| Formula | Space group | Method | Result |
|---|---|---|---|
| C11H11N3O6S | #9 | r2SCAN+SOC | valence spin splitting 0.00 meV; conduction spin splitting 0.00 meV |
| Rb4Sr3UO8 | #166 | r2SCAN+SOC | valence spin splitting 0.00 meV; valence spin splitting coefficient α 0.00 eV Å; conduction spin splitting 0.00 meV; conduction spin splitting coefficient α 0.00 eV Å |
| Rb2CuAuBr6 | #139 | r2SCAN+SOC | valence spin splitting 0.00 meV; valence spin splitting coefficient α 0.00 eV Å; conduction spin splitting 0.00 meV; conduction spin splitting coefficient α 0.00 eV Å |
| Ag2NCl3 | C2/m | r2SCAN+SOC | valence spin splitting 0.00 meV; valence spin splitting coefficient α 0.00 eV Å; conduction spin splitting 0.00 meV; conduction spin splitting coefficient α 0.00 eV Å |
| C6HOF5 | P21/c | r2SCAN+SOC | valence spin splitting 0.00 meV; valence spin splitting coefficient α 0.00 eV Å; conduction spin splitting 0.00 meV; conduction spin splitting coefficient α 0.00 eV Å |
| KNaBeCl4 | #11 | r2SCAN+SOC | valence spin splitting 0.00 meV; valence spin splitting coefficient α 0.00 eV Å; conduction spin splitting 0.00 meV; conduction spin splitting coefficient α 0.00 eV Å |
| LiY3GeS7 | #173 | r2SCAN+SOC | valence spin splitting 58 meV; valence spin splitting coefficient α 0.39 eV Å; conduction spin splitting 2 meV |
| K2BiInO4 | #10 | r2SCAN+SOC | valence spin splitting 0.00 meV; valence spin splitting coefficient α 0.00 eV Å; conduction spin splitting 0.00 meV; conduction spin splitting coefficient α 0.00 eV Å |
| C14H20O4 | #2 | r2SCAN+SOC | valence spin splitting 0.00 meV; valence spin splitting coefficient α 0.00 eV Å; conduction spin splitting 0.00 meV; conduction spin splitting coefficient α 0.00 eV Å |
| Ag3Sc3TiSe8 | R-3m | r2SCAN+SOC | valence spin splitting 0.00 meV; valence spin splitting coefficient α 0.00 eV Å; conduction spin splitting 0.00 meV; conduction spin splitting coefficient α 0.00 eV Å |
| RbNa2TaO4 | #121 | r2SCAN+SOC | valence spin splitting 0.00 meV; conduction spin splitting 0.00 meV |
| Sr2GeSe3 | C2/c | r2SCAN+SOC | valence spin splitting 0.00 meV; valence spin splitting coefficient α 0.00 eV Å; conduction spin splitting 0.00 meV; conduction spin splitting coefficient α 0.00 eV Å |